Crystal & Space group & Case & Theory & Result \\
\hline
BaLaPt$_4$ & No. 216 & same cell size and shape as CaLaPt$_4$ & MS-B86bl & density of states N(E) averaged over approximately E$_F$ ± 0.2 eV 0.619 states/eV per atom \\
Ca$_2$AuB & No. 160 & same cell size and shape as Ca$_2$IrB & HSE06 & density of states N(E) averaged over approximately E$_F$ ± 0.2 eV 0.573 states/eV per atom \\
TaNi & No. 123 & same cell size and shape as TaPt & r2SCAN+rVV10 & density of states N(E) averaged over approximately E$_F$ ± 0.2 eV 0.865 states/eV per atom; mean Fermi speed 4.377 10⁵ m/s; spin polarization ratio near the Fermi energy -1.07 %; maximum local spin moment 0.309 μB \\
NiIr$_2$ & No. 164 & same cell size and shape as RuIr$_2$ & LDA & density of states N(E) averaged over approximately E$_F$ ± 0.2 eV 1.433 states/eV per atom; mean Fermi speed 3.562 10⁵ m/s; maximum local spin moment 0.000 μB; spin polarization ratio near the Fermi energy -6.89 % \\
Ta5V & Cmmm & +0.75% biaxial strain in the (010) plane & r2SCAN+SOC & density of states N(E) averaged over approximately E$_F$ ± 0.2 eV 1.404 states/eV per atom \\
Sc$_4$Sb$_3$Se & No. 25 & - & LDA & density of states N(E) averaged over approximately E$_F$ ± 0.2 eV 0.431 states/eV per atom \\
AgZn$_2$ & No. 164 & - & HSE06 & density of states N(E) averaged over approximately E$_F$ ± 0.2 eV 0.222 states/eV per atom; mean Fermi speed 13.29 10⁵ m/s \\
IrCu$_2$Al$_4$ & No. 65 & - & r²SCAN & density of states N(E) averaged over approximately E$_F$ ± 0.2 eV 0.228 states/eV per atom; Voigt–Reuss–Hill shear modulus 96.64 GPa; E$_{Hill}$ 239.0 GPa; VRH Poisson's ratio 0.236; polycrystalline longitudinal elastic wave velocity v$_l$ 6.291 km/s; polycrystalline transverse sound velocity 3.696 km/s \\